Calculated properties

When BaSrO4 (space group Pmmm) is calculated with SevenNet-l3i5 (machine-learned potential), the energy of mixing from SrO2 and BaO2 in the Immm structure is 33.77 meV/atom.